Simulation summary

AlGaMn (Amm2, orthorhombic)
functional: PBEsol+DMFT at 600 K with a fixed double counting, paramagnetic
band gap of the paramagnetic state from DMFT: 0.0 eV
DMFT mass enhancement: 3.20
γ per formula unit (DMFT): 28.0 mJ/(mol K²)
largest unscreened (instantaneous) local moment along one axis within DMFT: 2.36 μB
largest long-lived local moment of the paramagnet along a single axis from dynamical mean-field theory: 1.40 μB

AlReGe (P4/nmm, tetragonal)
functional: HSE
calculated Eg (direct): 1.38 eV

Er6MnTe2 (P-62m)
functional: r²SCAN
formation energy per atom: -0.70 eV/atom

C₄S₂F₁₂(10-1) (P2₁/c, monoclinic)
functional: r2SCAN+D4
surface energy γ: 0.09 J/m²

Sn₂Ba₃ (P4₃2₁2, tetragonal)
functional: r²SCAN
formation energy per atom: -0.80 eV/atom

Be₃ZnTe₄ (I-42m, tetragonal)
functional: r2SCAN+rVV10
cell volume per atom: 23.7 Å3/atom

KGeP (P6₃mc, hexagonal)
functional: r²SCAN
calculated band gap: 1.02 eV

Cu₉Mn₃Nd₂As₇ (P-6, hexagonal)
functional: r2SCAN, by a search for non-collinear orders
remark: 4f moments left out
net magnetic moment (non-collinear calculation): 0.00 μB per formula unit